| Formula | Theory | Remark | Material density [g/cm³] | Young's modulus [GPa] | Average coordination number of the cations | Average bond distance [Å] | Formation energy [eV atom⁻¹] |
|---|---|---|---|---|---|---|---|
| a-Si-Ba-Mg-O (cation ratio Si:Ba:Mg = 59:28:13) | r²SCAN+rVV10 | a learned potential made the glass | 3.570 | 55.6 | 5.05 | 2.160 | -3.11 |